Calculations on the (100) surface of LiCoPO4 (I-4) (7.1 Å film) with WC yield a max. atomic spin moment ms of 2.590 μ_B.
Calculations on a 2D sheet of Ni3Cl5Br (No. 8) (layer count 1) with rev-vdW-DF2 yield a max. atomic spin moment ms of 1.424 μ_B.
Calculations on Ta3NbCr2N6 (P3) with DFT-PBEsol (remark: doubtful) yield a max. atomic spin moment ms of 1.434 μ_B.
Calculations on Na2MnCl4 (0 1 0) (No. 55) (slab thickness = 17.6 Å) with DFT-r2SCAN yield a max. atomic spin moment ms of 4.395 μ_B.